Task: estimate the DFT-r2SCAN result for monoclinic Cu2SiS3 (Cc).
Answer: average electron effective mass 0.30 m0

Task: estimate the DFT-r2SCAN result for P₂RaSn₂ (I4₁/amd).
Answer: total magnetic moment per atom 0.00 μ_B/atom

Q: What does DFT-r2SCAN give for Al₃Be₂CoTh₃ (P6̄2m)?
A: The atomic volume is 19.6 Å³/atom.

Task: estimate the DFT-r2SCAN result for Nb₂Ti (Fmmm).
Answer: formation enthalpy 0.03 eV per atom